{"formula": "tetragonal Al2Ru3Mn", "sg": "P4/mmm", "case": "on the lattice of MnCo3Al2", "xc": "DFT-PBEsol", "net moment [μB/atom]": 0.3}
{"formula": "hexagonal NaAlO2 (sodium aluminum dioxide)", "sg": "P63/mmc", "xc": "DFT-PBEsol", "volume [Å³/atom]": 11}